Calculated properties

With MACE-MPA-0 (machine-learned potential), we obtain for YCuAl4Ge2 (R-3m) a ΔEf of -0.35 eV atom⁻¹.
With DD-PBE0, we obtain for silver hexafluorotitanate (P-31m) a computed electronic band gap of 5.55 eV.
Calculations on HfZrPtTe6 (P3m1) with hybrid DFT (HSE06) (remark: doubtful: it includes the strain energy of another functional's geometry) yield a ΔEf of -0.86 eV atom⁻¹.
With PET-OMAD-S+D3(BJ) (machine-learned potential), we obtain for Tl4SnSe8 (R3m) (-2.25% uniaxial strain along [0001], other dimensions held) a strain energy Es of 2.857 meV/atom and a uniaxial stress σ (positive in tension) of -1.516 GPa.
Calculations on AlBNP (C2/m) with hybrid DFT (HSE06) yield an electron effective mass of 0.56 m0.
With DFT (r2SCAN), we obtain for V2W4C3N3 (P3m1) a density of states N(E) averaged over approximately EF ± 0.4 eV of 0.284 states/eV per atom, a Hill shear modulus of 249.5 GPa, an E_Hill of 610.5 GPa, an elastic stiffness constant C11 of 687.5 GPa, an elastic stiffness constant C12 of 195.4 GPa and an elastic stiffness constant C13 of 176.8 GPa.
With BEEF-vdW, we obtain for Ba6NiZn (P-31c) a V/N of 52.0 A^3/atom.
With vdW-DF-C09, we obtain for LuSeCl (Pmmn) (remark: doubtful) an electron effective mass of 1.15 m0.
With DFT (r2SCAN), we obtain for LiScTaCoCu2Al3 (Pm) ((001) biaxial strain, ε = -1.6%) a density of states N(E) averaged over approximately EF ± 0.2 eV of 0.642 states/eV per atom, a strain energy Es of 3.848 meV/atom and an average of the two in-plane principal stresses (tension taken as positive) of -2.622 GPa.
Calculations on NiNb2S4Se2 (C2/m) (strained +3.6% in shear between [001] and [010]) with r2SCAN+D3(BJ) yield a density of states N(E) averaged over approximately EF ± 0.2 eV of 0.175 states/eV per atom, a strain energy Es of 1.817 meV/atom and a σ_shear of 0.812 GPa.
With B3PW91, we obtain for LuBiSi2O7 (C2) a computed electronic band gap of 5.13 eV.
With rev-vdW-DF2, we obtain for WMo3S6Se2 (Imm2) a V/N of 18.6 A^3/atom.